Calculated properties

Calculations on a chalcopyrite BeSiN₂(101) slab [#122] (terminated by a half layer of N over Be, N and Si) with r2SCAN yield an outward relaxation of surface N atoms relative to the slab center of 0.03 angstrom.